Task: estimate the LDA result for orthorhombic Ni2PdPt(110) in Pmmm (8.7 Å thick film).
Answer: density of states within about 0.2 eV of the Fermi level 1.820 states/eV per atom, spin polarisation near the Fermi level -58.80 % and largest spin moment on one atom 0.781 μB

Q: What does PBE+D3(BJ) give for Sb on the Te site (SbTe) (site 1 of 2) in triclinic ordered In0.5Ga0.5Se0.5Te0.5 in P1 (1/8 substitution)?
A: The lattice constant a is 4.060 Å, the lattice constant b is 7.096 Å, the lattice constant c is 8.740 Å, the mean distance from the doped site to its 3 nearest neighbours is 2.733 Å and the change in volume per atom is -0.998 %.

Q: What does PET-OMat-S (machine-learned potential) give for a 2D sheet of SnZrHfSeS5?
A: The energy of mixing from HfZrSnSe6 and HfZrSnS6 as such sheets is 10.47 meV/atom.

Q: What does HSE06@PBE give for SiGe5N8 in I-4?
A: The calculated band gap is 3.4 eV.